DFT results

formula; space group; case; functional; remark; result
monoclinic HfO2; P21/c; Ca on Hf's site next to N on O's site, charge +1, spin 1, on the O site with 3 Hf at a mean 2.08 Å, about C1 symmetry, nucleus: Hf with 7 O at 2.06 to 2.30 Å and 1 N at 2.93 Å, 2.93 Å from the atom with the most spin; HSE06 hybrid DFT; -; "net spin on the atom (in its Voronoi cell) 0.006 electrons; net p spin on the atom (in its PAW sphere) 0.001 electrons; net d spin on the atom (in its PAW sphere) 0.004 electrons"
HfZrO4 (HZO); Pc, no. 7; (W_{Hf} + Al_{Zr}) complex, polar orthorhombic phase, Hf and Zr in alternate (001) planes, charge -3, spin 1, about C1 symmetry, nucleus: Zr with 7 O at 2.04 to 2.29 Å, 3.44 Å from the atom with the most spin; DD-PBE0 on HSE06 geometries; -; net spin on the atom (in its Voronoi cell) 0.011 electrons
Si (silicon); -; (Li_{i} + Vac_{Si}) complex, charge +1, spin 1, about C3v symmetry, nucleus: Si with 3 Si at 2.35 to 2.36 Å, 3.93 Å from the atom with the most spin; r2SCAN on HSE06 geometries; -; net spin on the atom (in its Voronoi cell) -0.095 electrons
4H-silicon carbide; -; (Ga_{Si} + Ga_{Si}) complex, 4H polytype, charge -1, spin 1/2, on the hexagonal site of Si and the hexagonal site of Si, about Cs symmetry, nucleus: Si with 4 C at 1.82 to 1.90 Å, 1.82 Å from the atom with the most spin; r2SCAN on HSE06 geometries; -; net spin on the atom (in its Voronoi cell) 0.001 electrons
hexagonal La2O3; P-3m1; Si on La's site next to interstitial H, charge +1, spin 1/2, about C1 symmetry, nucleus: La with 7 O at 2.34 to 2.80 Å, 3.85 Å from the atom with the most spin; DD-PBE0 on HSE06 geometries; "this charge is never the stable one; probably depends on the cell's size"; net spin on the atom (in its Voronoi cell) 0.005 electrons
ZnO (zinc oxide); -; (Mg_{Zn} + Ag_{Zn}) complex, charge +1, spin 1, about C1 symmetry, nucleus: O with 1 Mg at 1.93 Å, 2 Zn at 1.98 to 2.00 Å and 1 Ag at 2.09 Å, 2.09 Å from the atom with the most spin; r2SCAN on HSE06 geometries; -; net spin on the atom (in its Voronoi cell) 0.163 electrons
wurtzite GaN; P63mc; In on Ga's site next to interstitial F, charge 0, spin 1/2, about C1 symmetry, nucleus: In with 4 N at 2.12 to 2.14 Å, part of the defect, 3.44 Å from the atom with the most spin; r2SCAN on HSE06 geometries; this charge is never the stable one; net spin on the atom (in its Voronoi cell) 0.000 electrons
monoclinic zirconia; P21/c, no. 14; (Ti_{Zr} + La_{Zr}) complex, charge -2, spin 1/2, about C1 symmetry, nucleus: Zr with 7 O at 2.05 to 2.32 Å, 3.55 Å from the atom with the most spin; HSE06 hybrid DFT; -; "net spin on the atom (in its Voronoi cell) 0.004 electrons; net s spin on the atom (in its PAW sphere) 0.001 electrons; net d spin on the atom (in its PAW sphere) 0.003 electrons"